DFT results

Calculations on TlGeTaO5 in Pna21 with r2SCAN yield a volume of 15.7 Å³ per atom.
With r²SCANh, we obtain for ZnMo3Se4 in P1 a theoretical band gap of 1.50 eV.
Calculations on ordered BeSn0.5Si0.5P2 in P-4m2 with DD-r²SCANH with spin-orbit coupling yield a theoretical band gap of 1.36 eV.
With HSE06, we obtain for SbSe in Pbcm a theoretical band gap of 0.67 eV.
With r²SCAN+rVV10, we obtain for the (11-22) Mo5Ru surface in P-3m1 a surface energy of 3.37 J/m².
Calculations on ZnGa2SnP4 in Pmn21 with r2SCAN yield a theoretical band gap of 1.36 eV.
Calculations on Na2GeS3 in Aea2 with r2SCAN yield a density of 2.54 g/cm³, an energy above competing phases of -9 meV/atom and a cohesive energy of 3.47 eV/atom. In the lab, Na2GeS3 (monoclinic, P21/c) shows a density of 2.51 g/cm³.
With r2SCAN, we obtain for ScHf2Ir2PtSnBiTe in Imm2 a density of 12.33 g/cm³ and a cohesive energy of 5.90 eV/atom.